DFT results

CaGa4O7 in C2/c, Se substituting for O (site 1 of 4), 1 in 14
functional: HSE
calculated widest gap near the Fermi level: 2.666 eV
calculated gap between filled and empty levels: 2.666 eV